Calculated properties

At the HSE06 on r2SCAN geometries level, a Zn atom (bonded to 4 O; 3.23 Å from the defect) at an O vacancy (charge 0; the missing O was bonded to 2 Ga and 1 Zn; nearest metals Ga at 1.4 Å, Zn at 1.8 Å, Ga at 2.0 Å, Zn at 3.1 Å and Zn at 3.2 Å) in amorphous Ga-Zn oxide (Ga:Zn = 1:1) (remark: such values missed their lab check; a learned potential made the glass) shows a zinc-67 quadrupolar coupling C_Q of -21.0 MHz. At the DFT-r2SCAN level, a Zn atom (bonded to 4 O; 3.91 Å from the defect) at an O vacancy (charge +2; the missing O was bonded to 1 In and 2 Zn; nearest metals Zn at 1.9 Å, Zn at 2.2 Å, Zn at 2.6 Å, In at 3.0 Å and In at 3.4 Å) in amorphous multicomponent oxide with In, Ga and Zn cations in a mole ratio of 1:1:4 (remark: such values missed their lab check; a learned potential made the glass; the sign means little, as η is near 1) shows a zinc-67 quadrupolar coupling C_Q of -19.4 MHz and a η_Q of 0.91. At the DFT-r2SCAN level, a Zn atom (bonded to 5 O; to 4 O without the defect; 3.34 Å from the defect) at an O vacancy (charge +2; the missing O was bonded to 2 In and 2 Zn; nearest metals In at 2.1 Å, In at 2.2 Å, Zn at 2.4 Å, Zn at 2.7 Å and Zn at 3.3 Å) in amorphous In-Zn mixed oxide with a molar In-to-Zn ratio of 1:1 (remark: such values missed their lab check; a learned potential made the glass) shows a zinc-67 quadrupolar coupling C_Q of 16.1 MHz and a η_Q of 0.74. At the DFT-r2SCAN level, a Zn atom (bonded to 4 O at 1.90 to 2.09 Å) in amorphous Ga-Zn mixed oxide with a molar Ga-to-Zn ratio of 1:2 (defect-free, melt-quenched sample 7) (remark: such values missed their lab check; a learned potential made the glass) shows a zinc-67 quadrupolar coupling C_Q of 36.6 MHz and a η_Q of 0.17. According to HSE06 on r2SCAN geometries, a Zn atom (bonded to 4 O; 3.65 Å from the defect) at an O vacancy holding one H (charge +1; as H on metal; the missing O was bonded to 3 Ga; nearest metals Ga at 1.8 Å, Ga at 2.3 Å, Ga at 3.1 Å, Zn at 3.1 Å and Ga at 3.5 Å) in amorphous Ga-Zn mixed oxide with a molar Ga-to-Zn ratio of 5:1 (remark: such values missed their lab check; a learned potential made the glass) has a zinc-67 quadrupolar coupling C_Q of 30.3 MHz. According to HSE06 on r2SCAN geometries, a Zn atom (bonded to 4 O at 1.93 to 1.97 Å) in amorphous multicomponent oxide with In, Ga and Zn cations in a mole ratio of 1:3:6 (defect-free, melt-quenched sample 7) (remark: such values missed their lab check; a learned potential made the glass) has a zinc-67 quadrupolar coupling C_Q of 10.2 MHz. At the HSE06 on r2SCAN geometries level, a Zn atom (bonded to 3 O; to 4 O without the defect; 2.51 Å from the defect) at interstitial H (charge -1; as a hydroxyl; nearest metals Zn at 2.4 Å, Zn at 2.4 Å, Zn at 2.5 Å, In at 2.5 Å and In at 3.1 Å) in amorphous In-Zn oxide (In:Zn = 5:1) (remark: such values missed their lab check; a learned potential made the glass; metals trap two of the electrons, and in HSE06 such forms are almost never as stable as charge +1; includes a lasting rearrangement of the glass; the sign means little, as η is near 1) shows a zinc-67 quadrupolar coupling C_Q of 14.9 MHz. According to DFT-r2SCAN, a Zn atom (bonded to 4 O; 2.52 Å from the defect) at an O vacancy holding one H (charge -1; as H on metal; the missing O was bonded to 2 Ga and 1 Zn; nearest metals Ga at 1.5 Å, Ga at 1.7 Å, Zn at 2.1 Å, Zn at 3.2 Å and Zn at 3.4 Å) in amorphous multicomponent oxide with In, Ga and Zn cations in a mole ratio of 1:1:2 (remark: such values missed their lab check; a learned potential made the glass; metals trap two of the electrons, and in HSE06 such forms are almost never as stable as charge +1; the sign means little, as η is near 1) has a zinc-67 quadrupolar coupling C_Q of 15.2 MHz and a η_Q of 0.95. At the DFT-r2SCAN level, a Zn atom (bonded to 4 O; 2.85 Å from the defect) at an O vacancy holding two H (charge +2; as one H on metal and a hydroxyl; the missing O was bonded to 1 Ga and 3 Zn; nearest metals Zn at 1.8 Å, Zn at 1.9 Å, Ga at 2.2 Å, Zn at 2.9 Å and Ga at 3.3 Å) in amorphous In-Ga-Zn oxide (In:Ga:Zn = 1:3:2) (remark: such values missed their lab check; a learned potential made the glass) shows a zinc-67 quadrupolar coupling C_Q of 35.1 MHz and a η_Q of 0.83. At the HSE06 on r2SCAN geometries level, a Zn atom (bonded to 4 O at 1.96 to 2.05 Å) in amorphous In-Zn oxide (In:Zn = 1:2) (defect-free, quenched sample 5) (remark: such values missed their lab check; a learned potential made the glass) shows a zinc-67 quadrupolar coupling C_Q of -17.9 MHz. According to LAK on r2SCAN geometries, a Zn atom (bonded to 4 O; to 5 O without the defect; 2.60 Å from the defect) at interstitial H (charge +1; as a hydroxyl; nearest metals In at 2.5 Å, In at 2.6 Å, Zn at 2.6 Å, In at 2.7 Å and Zn at 2.7 Å) in amorphous multicomponent oxide with In, Ga and Zn cations in a mole ratio of 5:1:3 (remark: such values missed their lab check; a learned potential made the glass) has a zinc-67 quadrupolar coupling C_Q of 12.8 MHz. At the HSE06 on r2SCAN geometries level, a Zn atom (bonded to 4 O; 3.90 Å from the defect) at interstitial H (charge +1; as a hydroxyl; nearest metals In at 2.4 Å, In at 2.4 Å, Ga at 2.4 Å, Zn at 2.6 Å and Zn at 3.2 Å) in amorphous multicomponent oxide with In, Ga and Zn cations in a mole ratio of 3:1:2 (remark: such values missed their lab check; a learned potential made the glass) shows a zinc-67 quadrupolar coupling C_Q of 19.5 MHz. At the LAK on r2SCAN geometries level, a Zn atom (bonded to 4 O; 3.87 Å from the defect) at an O vacancy (charge 0; the missing O was bonded to 1 Ga and 3 Zn; nearest metals Zn at 1.4 Å, Zn at 1.8 Å, Zn at 1.9 Å, Ga at 3.0 Å and Zn at 3.4 Å) in amorphous Ga-Zn mixed oxide with a molar Ga-to-Zn ratio of 1:5 (remark: such values missed their lab check; a learned potential made the glass; includes a lasting rearrangement of the glass) shows a zinc-67 quadrupolar coupling C_Q of -19.0 MHz. At the LAK on r2SCAN geometries level, a Zn atom (bonded to 5 O; 3.93 Å from the defect) at interstitial H (charge +1; as a hydroxyl; nearest metals Zn at 2.2 Å, Zn at 2.3 Å, Zn at 2.5 Å, Zn at 2.7 Å and Zn at 2.7 Å) in amorphous In-Zn oxide (In:Zn = 1:3) (remark: such values missed their lab check; a learned potential made the glass) shows a zinc-67 quadrupolar coupling C_Q of -7.6 MHz. According to DFT-r2SCAN, a Zn atom (bonded to 3 O at 1.88 to 1.94 Å) in amorphous multicomponent oxide with In, Ga and Zn cations in a mole ratio of 3:1:1 (defect-free, melt-quenched sample 5) (remark: such values missed their lab check; a learned potential made the glass) has a zinc-67 quadrupolar coupling C_Q of 48.4 MHz and a η_Q of 0.44. According to HSE06 on r2SCAN geometries, a Zn atom (bonded to 5 O; 3.85 Å from the defect) at an O vacancy holding two H (charge 0; as two H on metals; the missing O was bonded to 4 In; nearest metals In at 1.9 Å, In at 2.1 Å, In at 2.4 Å, In at 2.6 Å and In at 3.4 Å) in amorphous In-Zn mixed oxide with a molar In-to-Zn ratio of 2:1 (remark: such values missed their lab check; a learned potential made the glass; the sign means little, as η is near 1) has a zinc-67 quadrupolar coupling C_Q of -18.6 MHz. At the LAK on r2SCAN geometries level, a Zn atom (neighbours O at 1.99, 2.01 and 2.06 Å; H at 1.56 Å; nearest metal Zn at 3.03 Å; 1.56 Å from the defect) at an O vacancy holding two H (charge 0; as two H on metals; the missing O was bonded to 3 In and 1 Zn; nearest metals In at 2.0 Å, In at 2.1 Å, Zn at 2.5 Å, In at 2.6 Å and Zn at 3.2 Å) in amorphous multicomponent oxide with In, Ga and Zn cations in a mole ratio of 2:1:3 (remark: such values missed their lab check; a learned potential made the glass) shows a zinc-67 quadrupolar coupling C_Q of -24.0 MHz and a η_Q of 0.86. At the DFT-r2SCAN level, a Zn atom (bonded to 4 O at 1.96 to 2.02 Å) in amorphous In-Zn mixed oxide with a molar In-to-Zn ratio of 1:5 (defect-free, melt-quenched sample 6) (remark: such values missed their lab check; a learned potential made the glass) shows a zinc-67 quadrupolar coupling C_Q of -12.5 MHz and a η_Q of 0.53. According to HSE06 on r2SCAN geometries, a Zn atom (bonded to 4 O; 3.44 Å from the defect) at an O vacancy holding two H (charge 0; as two H on metals; the missing O was bonded to 2 In and 1 Ga; nearest metals Ga at 1.8 Å, In at 2.1 Å, In at 2.5 Å, Ga at 3.0 Å and Zn at 3.0 Å) in amorphous In-Ga-Zn oxide (In:Ga:Zn = 2:3:1) (remark: such values missed their lab check; a learned potential made the glass) has a zinc-67 quadrupolar coupling C_Q of 6.9 MHz. According to HSE06 on r2SCAN geometries, a Zn atom (neighbours O at 1.92, 1.96, 1.98 and 2.04 Å; nearest metal Ga at 3.25 Å; 3.1 Å from the defect) at interstitial H (charge +1; as a hydroxyl; nearest metals Zn at 2.4 Å, In at 2.7 Å, In at 2.7 Å, In at 2.8 Å and Zn at 2.9 Å) in amorphous In-Ga-Zn oxide (In:Ga:Zn = 2:1:2) (remark: such values missed their lab check; a learned potential made the glass) has a zinc-67 quadrupolar coupling C_Q of -14.1 MHz and a η_Q of 0.17. According to HSE06 on r2SCAN geometries, a Zn atom (bonded to 4 O; 3.09 Å from the defect) at an O vacancy with one H 2.4 Å away (charge -1; as H on metal; the missing O was bonded to 1 Ga and 2 Zn; the metals nearest to the vacant site are Zn at 1.5 Å, Ga at 1.6 Å, Zn at 1.6 Å, Zn at 3.5 Å and Ga at 3.6 Å) in low-density a-InGaZnO4 (ρ = 5.24 g/cm³) (remark: such values missed their lab check; a learned potential made the glass; metals trap two of the electrons, and in HSE06 such forms are almost never as stable as charge +1) has a zinc-67 quadrupolar coupling C_Q of -18.2 MHz. At the DFT-r2SCAN level, a Zn atom (bonded to 4 O at 1.92 to 2.05 Å) in amorphous Ga-Zn mixed oxide with a molar Ga-to-Zn ratio of 2:1 (defect-free, melt-quenched sample 8) (remark: such values missed their lab check; a learned potential made the glass) shows a zinc-67 quadrupolar coupling C_Q of 24.1 MHz and a η_Q of 0.35. At the HSE06 on r2SCAN geometries level, a Zn atom (bonded to 4 O at 1.97 to 2.01 Å) in amorphous In-Ga-Zn oxide (In:Ga:Zn = 5:1:6) (defect-free, quenched sample 6) (remark: such values missed their lab check; a learned potential made the glass) shows a zinc-67 quadrupolar coupling C_Q of 14.8 MHz.